{"compound": "WSe2", "space_group": "P63/mmc, No. 194", "system": "mode I cleavage on (0001), 2H phase, cleaved between atomic planes 3.25 Å apart, both surfaces Se-terminated", "method": "r2SCAN+rVV10", "elastic stiffness C′_33 (x′_3 along the plane normal) [GPa]": 48}